DFT results

Within DFT (r2SCAN), Ge4S2SeTe (P4mm) is found to have a density ρ of 5.067 g/cm3, an average nearest-neighbor distance of 2.522 Å, a lattice parameter a of 4.001 Å, a lattice constant c of 11.49 Å and a mean distance d_avg of the 6 nearest atoms from the Ge site of 2.860 Å.

Within PBE0, MgCdHg2Se4 (I-42m) (remark: without LO-TO splitting) is found to have a highest optical phonon frequency at Γ of 271 cm^-1.

Within vdW-DF-C09, ordered Ga0.5Al0.5N (Pmmn) (-3% (100) biaxial strain) is found to have a computed minimum direct energy gap of 2.035 eV.

Within HISS+SOC, CuPd2Sn (Fm-3m) is found to have a lowest q = 0 optical phonon frequency ν_opt (minus sign if imaginary) of 128.9 cm^-1.

Ga5Al3N7Sb (P3m1) was studied in DFT (r2SCAN), where its E_f equals -0.76 eV/atom.

CoNi2Al3 (P4/mmm) was studied in PET-OMAD-S (machine-learned potential), where its single-crystal elastic constant C44 equals 124.7 GPa, its VRH Poisson's ratio equals 0.306, its longitudinal acoustic velocity (polycrystalline average) equals 6.513 km/s, its transverse sound velocity vt of the polycrystalline aggregate equals 3.443 km/s and its θD^el equals 506.5 K.

Within DFT-PBEsol, HfZr3CN3 (Pmm2) is found to have a lattice parameter a of 3.231 Å, a lattice parameter b of 4.561 Å, a lattice constant c of 6.474 Å, a density ρ of 8.809 g/cm3 and an average nearest-neighbor distance of 2.270 Å.

Within DFT-PBEsol, L12 TiAl3 (Pm-3m) is found to have a V/N of 15.4 Å^3/atom.